First-principles data

When orthorhombic In$_{2}$GaP$_{3}$ (Imm2) (shear strain of +4.5% between the [010] and [001] directions) is calculated with MACE-MPA-0 (machine-learned potential), the lowest zone-center optical phonon frequency (negative if imaginary) is 73.63 1/cm.